Computed values

β-Si3N4(0001) with 6.0 NH2 and 6.0 NH per nm², surface N atom (bonded to 2 Si, and to Hf of the adsorbate; 1.4 Å below the adsorbate-free surface's top heavy atom) beside the adsorbed product of the step N-HfCl3* + N2H4 → N-HfCl2(NHNH2)* + HCl (earlier: HfCl4 binds at N-H and loses Cl as HCl), coverage 0.67 per nm² by PBEsol ΔSCF on r2SCAN+rVV10 geometries (remark: its lab check passed, but had no case like this; the product may have lower forms) -> N 1s core ionization energy (relative to the vacuum level of the surface with no adsorbate, calibrated using one experimental peak) 399.98 eV, nitrogen 1s core-electron binding energy shift (ΔCEBE) from the same level in the substrate -0.57 eV